Calculated properties

Formula	Symmetry	System	Theory	Remark	Surface energy per unit area [J m⁻²]
orthorhombic Y₂GeSb(0 0 1)	Cmcm, orthorhombic	4.1 Å slab	PET-OMAD-S (machine-learned potential)	-	1.00
tetragonal Sc₂Pd₂Sn(1 0 0)	P4/mbm, tetragonal	7.5 Å slab	r2SCAN meta-GGA	-	1.43
orthorhombic Ru₂AlP(1 0 0)	Cmcm, orthorhombic	4.6 Å slab	HSE06 hybrid DFT	doubtful: it includes the strain energy of another functional's geometry	2.37
rhombohedral MgY₄Zn₂Al(101̄0)	R3̄m, rhombohedral	4.4 Å slab	r2SCAN+D3(BJ)-ATM	-	1.30
monoclinic NbWGe₂Si₂(1 0 0)	C2/m, monoclinic	12.2 Å slab	DFT (PBEsol)	-	1.96
Mo2RhNi	Pmmm	(110) surface, 11.0 Å film	DFT (PBEsol)	-	2.71
orthorhombic MoCo₃(1 0 0)	Pmmn, orthorhombic	8.0 Å slab	r2SCAN+rVV10	doubtful: it includes the strain energy of another functional's geometry	2.97
monoclinic Cs₂Ge₃Te₅(0 1 0)	C2/m, monoclinic	6.5 Å slab	DFT-LDA	doubtful: it includes the strain energy of another functional's geometry	0.31
Ti2W2C3	C2/m	(001) surface, 5.1 Å film	HISS	doubtful: it includes the strain energy of another functional's geometry	3.00
Co2Sb3	R-3c	(10-11) surface, 10.5 Å film	DFT-LDA	doubtful: it includes the strain energy of another functional's geometry	1.39
Ta2NbC3	P-3m1	(10-10) surface, 5.4 Å film	optB88-vdW	doubtful: it includes the strain energy of another functional's geometry	3.55
rhombohedral Ta₇Ir₆(101̄1)	R3̄m, rhombohedral	13.4 Å slab	vdW-DF3-opt1	doubtful: it includes the strain energy of another functional's geometry	3.08
K2SbBr5	C2	(100) surface, 11.8 Å film	HSE06 hybrid DFT	doubtful: it includes the strain energy of another functional's geometry	0.14
cubic ThNiPb(1 1 0)	F4̄3m, cubic	9.3 Å slab	DFT (PBEsol)	-	1.40
orthorhombic Pb₂SSe(1 0 0)	Fmmm, orthorhombic	10.6 Å slab	PET-MAD-S 1.6 (machine-learned potential)	-	0.51
Ca3Ga2O6	I4/mmm	(101) surface, 7.4 Å film	DFT-LDA	doubtful: it includes the strain energy of another functional's geometry	1.02
monoclinic Ti₂NbC(1 1 0)	C2/m, monoclinic	10.3 Å slab	DFT (PBEsol)	-	2.48
tetragonal Ta₂AuAl(1 1 0)	P4mm, tetragonal	6.0 Å slab	WC	doubtful: it includes the strain energy of another functional's geometry	2.23
tetragonal Sc₂ZrIn(1 0 0)	I4/mmm, tetragonal	6.6 Å slab	DFT (PBEsol)	-	1.52
tetragonal MnAu₃(1 0 0)	I4/mmm, tetragonal	4.0 Å slab	DFT (PBEsol)	-	1.35
rhombohedral Ti₂GaC(112̄0)	R3m, rhombohedral	6.1 Å slab	HSE06 hybrid DFT	doubtful: it includes the strain energy of another functional's geometry	2.51
monoclinic FePdSb₄(0 1 0)	P2₁/c, monoclinic	12.7 Å slab	DFT (PBEsol)	-	0.62
orthorhombic GdF₃ (gadolinium trifluoride)	Pnma, orthorhombic	(0 1 0)-oriented surface, 3.5 Å slab	SevenNet-l3i5 (machine-learned potential)	-	0.44
rhombohedral SrAgIn₂(112̄0)	R3̄m, rhombohedral	7.0 Å slab	DFT-LDA	doubtful: it includes the strain energy of another functional's geometry	0.82
cubic PdNi₄S₈(0 0 1)	F4̄3m, cubic	4.7 Å slab	PET-OMat-S (machine-learned potential)	-	0.25
orthorhombic CoNi(1 0 0)	Pnma, orthorhombic	8.5 Å slab	PET-OMat-S (machine-learned potential)	-	2.23
orthorhombic NiAl₃ (nickel trialuminide)	Pnma, orthorhombic	(0 0 1)-oriented surface, 9.6 Å slab	BEEF-vdW	doubtful: it includes the strain energy of another functional's geometry	1.47
InAlSbAs	P3m1	(11-20) surface, 8.6 Å film	PET-MAD-S 1.6+D3(BJ) (machine-learned potential)	-	0.65
tetragonal Ru₂NiCuAl₄(1 0 0)	I4mm, tetragonal	10.0 Å slab	HSE06 hybrid DFT	doubtful: it includes the strain energy of another functional's geometry	2.13
orthorhombic Sc₃Se₂S(0 0 1)	Immm, orthorhombic	5.7 Å slab	DFT (PBEsol)	-	0.83
cementite-type Cr₃C(0 1 0)	-	9.9 Å slab	DFT (PBEsol)	-	3.77
tetragonal HfZr₂CN₂(0 0 1)	I4/mmm, tetragonal	13.8 Å slab	r2SCAN meta-GGA	-	1.29